DFT results

- NpVI6 (P-31m): r²SCAN+U+rVV10 electron density of states mass 5.6 m_e, effective density of conduction states at 300 K 3.3e+20 per cm³, distance to the next conduction band of its spin 0.15 eV, hole mass 6.3 m_e, hole density of states mass 7.0 m_e, effective density of valence states at 300 K 4.6e+20 per cm³
- Ac3AuO6 (P2/m): r²SCAN electron density of states mass 1.6 m_e, effective density of conduction states at 300 K 5.3e+19 per cm³, distance to the next conduction band 2.88 eV, hole mass 2.2 m_e, hole density of states mass 2.6 m_e, effective density of valence states at 300 K 1.1e+20 per cm³
- NaLi2GaSb2 (Pmc21): r²SCAN electron density of states mass 0.80 m_e, effective density of conduction states at 300 K 1.8e+19 per cm³, distance to the next conduction band 0.00 eV, hole mass 0.42 m_e, hole density of states mass 1.2 m_e, effective density of valence states at 300 K 3.4e+19 per cm³
- C8H8Cu3Na2O16 (P-1): r²SCAN+rVV10 electron density of states mass 16 m_e, effective density of conduction states at 300 K 1.6e+21 per cm³, distance to the next conduction band of its spin 0.00 eV, hole density of states mass 15 m_e, effective density of valence states at 300 K 1.5e+21 per cm³, distance to the next valence band of its spin 0.05 eV
- CaFeSbO5 (C2/c): r²SCAN+U electron density of states mass 2.7 m_e, effective density of conduction states at 300 K 1.1e+20 per cm³, distance to the next conduction band of its spin 0.12 eV, hole mass 3.4 m_e, hole density of states mass 3.6 m_e, effective density of valence states at 300 K 1.7e+20 per cm³
- GaAsO3 (Cm): r²SCAN electron density of states mass 0.38 m_e, effective density of conduction states at 300 K 5.8e+18 per cm³, distance to the next conduction band 2.03 eV, hole mass 1.9 m_e, hole density of states mass 2.0 m_e, effective density of valence states at 300 K 7e+19 per cm³
- Mg3Ni5O8 (R-3m): r²SCAN+U electron density of states mass 2.8 m_e, effective density of conduction states at 300 K 1.2e+20 per cm³, distance to the next conduction band of its spin 0.17 eV, distance to the conduction bottom of the other spin 0.02 eV, hole mass 1.9 m_e, hole density of states mass 1.4 m_e
- Rb2OSeCl4 (Cmcm): r²SCAN+rVV10 electron density of states mass 3.8 m_e, effective density of conduction states at 300 K 1.9e+20 per cm³, distance to the next conduction band 0.02 eV, hole mass 3.8 m_e, hole density of states mass 9.2 m_e, effective density of valence states at 300 K 7e+20 per cm³
- RbBaTaO4 (P21/m): r²SCAN+rVV10 electron density of states mass 0.70 m_e, effective density of conduction states at 300 K 1.5e+19 per cm³, distance to the next conduction band 1.45 eV, hole mass 14 m_e, hole density of states mass 13 m_e, effective density of valence states at 300 K 1.2e+21 per cm³
- Cd2GeI6 (R-3m): r²SCAN+rVV10 electron density of states mass 1.2 m_e, effective density of conduction states at 300 K 3.4e+19 per cm³, distance to the next conduction band 0.05 eV, hole mass 1.4 m_e, hole density of states mass 4.9 m_e, effective density of valence states at 300 K 2.7e+20 per cm³
- BiMgVO5 (P21/c): r²SCAN electron density of states mass 8.6 m_e, effective density of conduction states at 300 K 6.3e+20 per cm³, distance to the next conduction band 0.00 eV, hole mass 4.5 m_e, hole density of states mass 9.6 m_e, effective density of valence states at 300 K 7.4e+20 per cm³
- Li5Cr2V3O10 (P-1): r²SCAN+U electron density of states mass 19 m_e, effective density of conduction states at 300 K 2e+21 per cm³, distance to the next conduction band of its spin 0.27 eV, hole mass 12 m_e, hole density of states mass 12 m_e, effective density of valence states at 300 K 1e+21 per cm³
- C26H24N6O8 (P-1): r²SCAN+rVV10 electron density of states mass 4.7 m_e, effective density of conduction states at 300 K 2.5e+20 per cm³, distance to the next conduction band 0.37 eV, hole density of states mass 15 m_e, effective density of valence states at 300 K 1.4e+21 per cm³, distance to the next valence band 0.09 eV
- Rb3SbSe3 (P213): r²SCAN+rVV10 electron density of states mass 14 m_e, effective density of conduction states at 300 K 1.3e+21 per cm³, distance to the next conduction band 0.00 eV, hole mass 11 m_e, hole density of states mass 14 m_e, effective density of valence states at 300 K 1.3e+21 per cm³
- RbHoSe2 (R-3m): r²SCAN+rVV10 electron density of states mass 1.3 m_e, effective density of conduction states at 300 K 3.7e+19 per cm³, distance to the next conduction band 2.45 eV, hole mass 0.69 m_e, hole density of states mass 1.4 m_e, effective density of valence states at 300 K 4.2e+19 per cm³
- CrN (Cmcm): r²SCAN electron density of states mass 6.1 m_e, effective density of conduction states at 300 K 3.8e+20 per cm³, distance to the next conduction band of its spin 0.00 eV, hole mass 2.7 m_e, hole density of states mass 5.7 m_e, effective density of valence states at 300 K 3.4e+20 per cm³
- RaCaMgAs2 (Cmc21): r²SCAN+rVV10 electron density of states mass 0.45 m_e, effective density of conduction states at 300 K 7.7e+18 per cm³, distance to the next conduction band 1.15 eV, hole mass 0.47 m_e, hole density of states mass 0.68 m_e, effective density of valence states at 300 K 1.4e+19 per cm³
- YScN2 (P4/mmm): r²SCAN electron density of states mass 0.65 m_e, effective density of conduction states at 300 K 1.3e+19 per cm³, distance to the next conduction band 0.00 eV, hole mass 0.47 m_e, hole density of states mass 0.99 m_e, effective density of valence states at 300 K 2.5e+19 per cm³
- K2Cu3CoF12 (P-1): r²SCAN+U electron density of states mass 5.5 m_e, effective density of conduction states at 300 K 3.3e+20 per cm³, distance to the next conduction band of its spin 0.14 eV, distance to the conduction bottom of the other spin 0.74 eV, hole mass 1.1 m_e, hole density of states mass 2.6 m_e
- RbKPbF6 (P-31c): r²SCAN electron density of states mass 1.3 m_e, effective density of conduction states at 300 K 3.6e+19 per cm³, distance to the next conduction band 0.28 eV, hole mass 28 m_e, hole density of states mass 27 m_e, effective density of valence states at 300 K 3.5e+21 per cm³
- CsNiHfS3 (P-1): r²SCAN electron density of states mass 3.6 m_e, effective density of conduction states at 300 K 1.7e+20 per cm³, distance to the next conduction band of its spin 0.03 eV, hole mass 2.1 m_e, hole density of states mass 4.6 m_e, effective density of valence states at 300 K 2.5e+20 per cm³
- double perovskite Sr2CoNbO6 (Fm-3m): r²SCAN+U electron density of states mass 4.9 m_e, effective density of conduction states at 300 K 2.7e+20 per cm³, distance to the next conduction band 0.00 eV, hole mass 4.0 m_e, hole density of states mass 17 m_e, effective density of valence states at 300 K 1.7e+21 per cm³
- ordered CaSe0.25S0.75 (P2/c): r²SCAN electron density of states mass 1.1 m_e, effective density of conduction states at 300 K 2.7e+19 per cm³, distance to the next conduction band 0.00 eV, hole mass 0.88 m_e, hole density of states mass 1.2 m_e, effective density of valence states at 300 K 3.2e+19 per cm³
- FrNiPdF5 (Imma): r²SCAN+U electron density of states mass 5.8 m_e, effective density of conduction states at 300 K 3.5e+20 per cm³, distance to the next conduction band of its spin 0.12 eV, hole mass 1.5 m_e, hole density of states mass 4.1 m_e, effective density of valence states at 300 K 2.1e+20 per cm³
- Mg9Si5 (R-3c): r²SCAN electron density of states mass 1.0 m_e, effective density of conduction states at 300 K 2.6e+19 per cm³, distance to the next conduction band 0.21 eV, hole mass 0.27 m_e, hole density of states mass 0.80 m_e, effective density of valence states at 300 K 1.8e+19 per cm³
- PuVO5 (C2/c): r²SCAN electron density of states mass 7.9 m_e, effective density of conduction states at 300 K 5.6e+20 per cm³, distance to the next conduction band of its spin 0.00 eV, distance to the conduction bottom of the other spin 0.58 eV, hole mass 3.6 m_e, hole density of states mass 2.4 m_e
- Cu3B2P2O9(HPO4)(OH)2 (Cc): r²SCAN electron density of states mass 7.6 m_e, effective density of conduction states at 300 K 5.2e+20 per cm³, distance to the next conduction band of its spin 0.00 eV, distance to the conduction bottom of the other spin 0.12 eV, hole mass 36 m_e, hole density of states mass 11 m_e
- Bi2Se2Cl7 (P4/n): r²SCAN+rVV10 electron density of states mass 8.0 m_e, effective density of conduction states at 300 K 5.7e+20 per cm³, distance to the next conduction band 0.00 eV, hole mass 7.7 m_e, hole density of states mass 13 m_e, effective density of valence states at 300 K 1.1e+21 per cm³
- Ba3CuTi2O8 (C2/m): r²SCAN electron density of states mass 20 m_e, effective density of conduction states at 300 K 2.2e+21 per cm³, distance to the next conduction band of its spin 2.88 eV, distance to the conduction bottom of the other spin 2.85 eV, hole density of states mass 20 m_e, effective density of valence states at 300 K 2.3e+21 per cm³
- Na2Pb3S4 (C2/m): r²SCAN+rVV10 electron density of states mass 1.0 m_e, effective density of conduction states at 300 K 2.6e+19 per cm³, distance to the next conduction band 0.71 eV, hole mass 0.92 m_e, hole density of states mass 2.2 m_e, effective density of valence states at 300 K 8e+19 per cm³
- RhP3O9 (Cc): r²SCAN electron density of states mass 13 m_e, effective density of conduction states at 300 K 1.1e+21 per cm³, distance to the next conduction band 0.00 eV, hole mass 5.3 m_e, hole density of states mass 6.2 m_e, effective density of valence states at 300 K 3.9e+20 per cm³
- SrTa2S6 (C2/m): r²SCAN+rVV10 electron density of states mass 1.8 m_e, effective density of conduction states at 300 K 6e+19 per cm³, distance to the next conduction band 0.52 eV, hole mass 0.78 m_e, hole density of states mass 0.72 m_e, effective density of valence states at 300 K 1.5e+19 per cm³